Simulation summary

## cubic Mn1 Pd1 Te1 [No. 216]
r2SCAN results
Drude plasma energy ħΩ_p: 0.40 eV
RMS Fermi velocity: 2.62 ×10⁵ m/s
ρ_0 × λ: 872 ×10⁻¹⁶ Ω m²

## CaMgZn4 [F-43m]
r2SCAN results
interband contribution to ε_2 at 3 eV: 5.9
interband contribution to ε_2 at 5 eV: 2.9